DFT results

According to HSE, LaPS (P2$_1$/m) has a calculated E$_g$ of 0.7 eV.